Calculated properties

splitting of chemisorbed MoCl4 into adsorbed MoCl3 and a chlorine adatom on Si-terminated Mo3Si(110)
functional: rev-vdW-DF2
remark: it probably has a faster way to split
r(Mo···Cl) of the scissile bond in the transition structure: 2.88 Å
magnitude of the TS imaginary frequency with the slab atoms held fixed: 43 cm⁻¹
q_ads(TS), net Bader charge: -1.46 e
change in forward activation energy on including zero-point energy: -0.01 eV

surface reaction between Al(CH3)2* and MoO2Cl2* giving Al(CH3)2Cl* and MoO2Cl* on molybdenum (111)
functional: rev-vdW-DF2
r(Mo···Cl) of the scissile bond in the transition structure: 2.50 Å
Al-Cl separation at the saddle point for the nascent bond: 3.21 Å
magnitude of the TS imaginary frequency with the slab atoms held fixed: 66 cm⁻¹
q_ads(TS), net Bader charge: -2.15 e
change in forward activation energy on including zero-point energy: 0.01 eV

the reaction Mo(HCl)(NH)Cl4* → Mo(NH)Cl4* + HCl* on Mo/N-terminated β-Mo2N(001)
functional: rev-vdW-DF2
r(Mo···Cl) of the scissile bond in the transition structure: 2.97 Å
magnitude of the TS imaginary frequency with the slab atoms held fixed: 56 cm⁻¹
q_ads(TS), net Bader charge: -1.48 e
change in forward activation energy on including zero-point energy: 0.02 eV

the reaction MoO2Cl2* → MoO2Cl* + Cl* on Si-terminated tetragonal MoSi2(112)
functional: rev-vdW-DF2
r(Mo···Cl) of the scissile bond in the transition structure: 3.00 Å
magnitude of the TS imaginary frequency with the slab atoms held fixed: 48 cm⁻¹
q_ads(TS), net Bader charge: -2.75 e
change in forward activation energy on including zero-point energy: -0.02 eV